With r2SCAN meta-GGA, we obtain for Ca3Ir2Si3 (Cmcm) an intensity reflection coefficient at 450 nm of 43 %, an intensity reflection coefficient at 550 nm of 45 %, an intensity reflection coefficient at 633 nm of 43 % and an intensity reflection coefficient at 650 nm of 44 %.
Calculations on Pb2CdI6 (P-31m) with r2SCAN+rVV10 yield an electron DOS effective mass of 1.1 m₀, a 300 K effective density of conduction-band states NC of 2.9e+19 cm⁻³, an energy separation between the two lowest conduction bands of 0.42 eV, a hole effective mass of 1.1 m₀, a density of states effective mass of holes of 1.7 m₀ and an effective density of states in the valence band at 300 K of 5.7e+19 cm⁻³.
Calculations on In (Fmmm) with r2SCAN meta-GGA yield a number of electrons in occupied 5s states per In atom of 1.3, an occupied In 5s band center relative to the Fermi level of -4.71 eV, a number of electrons in occupied 5p states per In atom of 1.7 and an occupied In 5p band center relative to the Fermi level of -3.39 eV.
Calculations on Cs3CdCl5 (cesium cadmium chloride) (I4/mcm, tetragonal) with r2SCAN+rVV10 yield an in-plane (ab) hole effective mass of 2.6 m₀.
With r2SCAN meta-GGA, we obtain for BaMg2Ag2 intermetallic (I4/mmm, tetragonal) an average volume per atom of 27.4 Å³ per atom.
With r2SCAN meta-GGA, we obtain for Ni3CuAl4 (P4/mmm) a ρλ product along the least favorable axis of 11.1 ×10⁻¹⁶ Ω m².
Calculations on Co2PdPtSi2 (cobalt palladium platinum silicide) (P4mm, tetragonal) with r2SCAN meta-GGA yield a total magnetic moment per atom of 0.09 Bohr magnetons per atom.
Calculations on CrFeRuGe (chromium iron ruthenium germanide) (F-43m, cubic) with r2SCAN meta-GGA yield a total magnetic moment per atom of 0.00 Bohr magnetons per atom.
Calculations on CaCo6Ga6 intermetallic (Immm, orthorhombic) with r2SCAN + SOC yield a magnetocrystalline anisotropy K of 1.21 MJ/m³, a magnetocrystalline anisotropy energy of 0.23 meV per magnetic atom, a μ₀H_K of 4.9 T, a magnetic hardness parameter κ of 2.00, a theoretical (BH)_max of 76 kJ/m³ and a spin magnetisation of 0.62 T.
Calculations on Y3IrAl3Ge2 (yttrium iridium aluminum germanide) (P-62m, hexagonal) with r2SCAN meta-GGA yield an imaginary part of the interband dielectric function at 3 eV of 17 and an imaginary part of the interband dielectric function at 5 eV of 9.2.
Calculations on Sr5RhAg intermetallic (P21/m, monoclinic) with r2SCAN meta-GGA yield a principal component of the electric field gradient at the rhodium site of -1.12 ×10²¹ V/m², an EFG asymmetry (Rh) of 0.14, a principal component of the electric field gradient at the silver site of -2.76 ×10²¹ V/m² and an EFG asymmetry (Ag) of 0.08.
Calculations on Cs3CrF6 (cesium chromium fluoride) (C2/m, monoclinic) with r2SCAN+U yield a theoretical smallest direct gap of 4.26 eV.